Calculated properties

A Cl atom (bonded to Si, and to Hf of the surface) of intact adsorbed Si2Cl6 on clean m-HfO2(001) (coverage 0.95 per nm²) was studied in PBEsol ΔSCF on r²SCAN+rVV10 geometries (remark: not checked against measurements; the surface is metastable, as it has a lower form; at best metastable, as a reacted form is lower), where its chemical shift ΔEb of the chlorine 2p3/2 binding energy relative to chlorine bonded to silicon in Si2Cl6 vapour equals -1.24 eV.
A Cl atom (in Cl3Hf; bonded to Hf; accepting an H bond from O; one of 2 alike) of reacted HfCl4 (split into Cl3Hf (on In and O) and Cl (on In)) on surface-hydroxylated bixbyite-structured In2O3(111) bearing 3.4 bridge-bonded OH per nm² (coverage 0.56 per nm²) was studied in r²SCAN ΔSCF on r²SCAN+rVV10 geometries (remark: not checked against measurements; other products may be lower), where its chemical shift ΔEb of the chlorine 2p3/2 binding energy relative to chlorine bonded to hafnium in HfCl4 vapour equals -3.44 eV, its Cl 2p3/2 binding-energy shift excluding final-state relaxation, relative to Cl bound to Hf in gaseous HfCl4 equals -2.26 eV and its final-state relaxation contribution to the Cl 2p3/2 chemical shift from chlorine bonded to hafnium in the free HfCl4 molecule equals -1.18 eV.
A Cl atom (in Cl3Ti; bonded to Ti) of the adsorbed product of the step TiCl4 → TiCl3* + Cl* on W(110) surface with a 1/2 ML (2×1) oxygen overlayer in threefold sites (coverage 0.88 per nm²) was studied in RPBE ΔSCF on r²SCAN+rVV10 geometries (remark: not checked against measurements; the product may have lower forms), where its Cl 2p3/2 binding energy shift relative to Cl bonded to Ti in gas-phase TiCl4 (work function of the adsorbate-free surface added) equals -2.74 eV.
A Cl atom (in Cl4Ta; bonded to Ta, and to Pt of the surface; one of 2 alike) of the adsorbed product of the step TaCl5 → TaCl4* + Cl* on bare Pt(111) (coverage 0.94 per nm²) was studied in RPBE ΔSCF on r²SCAN+rVV10 geometries (remark: not checked against measurements; the program warned about the relaxation's electronic state; the product may have lower forms), where its ΔEB(Cl 2p3/2) + Φ(adsorbate-free surface), relative to the average over 5 Cl bonded to Ta in gaseous TaCl5 equals -2.32 eV.